Cl on N's site in a stack of amorphous HfO2 between TiN(001) electrodes with 5.2 more O per nm², in the electrode's outer plane at interface 1, at a site bonded to 1 Hf + 5 Ti, 8.6×10¹³ per cm² | r2SCAN (remark: one site in one model; includes another atom's leaving its site; not checked against measurements) | formation energy at the metal gate Fermi level, chemical potentials from Cl₂ and N₂ molecules: 0.88 eV
TiN(001)/m-ZrO₂(010)/TiN(001) stack with 5.5 excess O nm⁻² and an interstitial H, 9.2×10¹³ defects/cm² in monoclinic ZrO₂, 7.6 Å from the electrode's outermost atomic layer at interface 1 | LAK (remark: one site in one model; only one void was searched; not checked against measurements) | defect formation energy at the electrode Fermi level, referenced to H₂ molecules: 0.93 eV
interstitial H in a stack of orthorhombic Hf0.5Zr0.5O2 between TiN(111) electrodes with 5.6 more O per nm², 2.2 Å from the terminating plane of the electrode at interface 2, density per area 6.3×10¹³ cm⁻² | HSE06 (remark: one site in one model; run without spin; not checked against measurements) | defect formation energy at the electrode Fermi level, referenced to H₂ molecules: 0.36 eV
O vacancy in Mo(110)/m-HfO₂(010)/Mo(110) with Δn_O = +5.6 nm⁻², interface #2, 9.5 Å from the electrode's outermost atomic layer, in the monoclinic phase of HfO₂, CN = 4 (Hf), 9.4×10¹³/cm² | LAK (remark: one site in one model; not checked against measurements) | defect formation energy at the electrode Fermi level, referenced to O₂ molecules: 6.70 eV | reaction energy for O scavenging from this site by the electrode, interstitial incorporation in its interior (negative = exothermic): 6.04 eV | energy change on moving this site's O atom to the closer interface (negative if energetically favorable): 2.90 eV
interstitial H in a Pt(111)/m-HfO₂(010)/Pt(111) stack, 9.4×10¹³ defects/cm² in monoclinic HfO₂, 8.8 Å from the electrode's outermost atomic layer at interface 2 | r2SCAN (remark: one site in one model; only one void was searched; not checked against measurements) | defect formation energy at the electrode Fermi level, referenced to H₂ molecules: 0.65 eV
O interstitial in a stack of monoclinic HfO₂(001) between two TaN(001) electrodes, in the electrode, 3.4 Å from interface 1, 7.5×10¹³ cm⁻² | PBEsol (remark: one site in one model; includes a wider rearrangement of the stack; not checked against measurements) | defect formation energy at the electrode Fermi level, referenced to O₂ molecules: -2.10 eV